First-principles data

When Li2RhGe2 (space group R-3m) is calculated with DFT-r2SCAN, the formation energy from the elements is -0.49 eV/atom.
We ran r2SCAN+U on Ra2NbMoO6 (space group Fm-3m) and found that its electron density-of-states effective mass is 1.7 m0, its effective conduction band density of states (300 K) is 5.5e+19 per cm³, its energy of the next same-spin conduction band above the lowest conduction band is 0.72 eV, its hole effective mass mh* is 1.7 m0, its DOS effective mass m*_DOS (holes) is 3.2 m0 and its valence-band effective DOS at room temperature is 1.4e+20 per cm³.
We ran DFT-HSE06 on Na2UO2(P2O7) (space group Pna21) and found that its theoretical band gap Eg is 4.31 eV.
We ran DFT-r2SCAN on osmium-189 Mössbauer spectra of CuOsF7 (space group Imma) and found that its isomer shift δ at the Os site referred to the iridium-189 source is 0.31 mm/s.
When DyMn2Si2 (space group I4/mmm) is calculated with DFT-r2SCAN, the spectral reflectance R(λ) at 450 nm is 47 %, the spectral reflectance R(λ) at 550 nm is 47 %, the spectral reflectance R(λ) at 633 nm is 49 % and the spectral reflectance R(λ) at 650 nm is 50 %.
We ran DFT-r2SCAN on ScMg5 (space group C2/m) and found that its plasma frequency is 4.59 eV, its rms electron group velocity at EF is 5.93 ×10⁵ m/s, its ρ0 × λ is 14.7 ×10⁻¹⁶ Ω m², its lowest free-carrier plasma energy is 4.10 eV, its largest intraband plasma frequency is 4.96 eV and its ρ0λ along the best axis is 12.7 ×10⁻¹⁶ Ω m².
We ran DFT-r2SCAN on Ag5AuF4 (space group Cm) and found that its K0 is 77 GPa.
We ran DFT-r2SCAN on Mg4Au2Ga (space group R-3m) and found that its Mg–Au nearest-neighbor distance is 2.72 Å and its Mg–Ga nearest-neighbor distance is 2.84 Å.
We ran DFT-r2SCAN on Sr3NiC4 (space group C2/m) (remark: metallic, and in good metals electrons carry most of the heat) and found that its bulk modulus divided by modulus of rigidity is 2.40, its longitudinal sound velocity vL is 4.57 km/s, its transverse acoustic velocity is 2.37 km/s, its Debye velocity is 2.65 km/s, its T_Debye is 301 K and its κ_min is 0.75 W/m·K.
We ran r2SCAN+rVV10 on SrAcAlS4 (space group P21/m) and found that its aluminum 3p occupation number per atom is 1.7, its actinium 6d occupation number per atom is 1.8, its actinium 5f occupation number per atom is 0.5, its DOS-weighted average of E − E_VBM over occupied Ac 5f states is -2.98 eV, its sulfur 3p occupation number per atom is 4.9 and its DOS-weighted average of E − E_VBM over occupied S 3p states is -1.98 eV.
We ran DFT-r2SCAN on SrY(BO3)2 (space group R-3) and found that its saturation magnetisation μ_0M_s is 0.088 T and its spin polarization at the Fermi level is -100 %.
When HfMo2Mn9 (space group Cm) is calculated with DFT-r2SCAN, the closest Mn–Mn contact distance is 2.37 Å, the Mo–Mn nearest-neighbor distance is 2.68 Å and the Hf–Mn nearest-neighbor distance is 2.81 Å.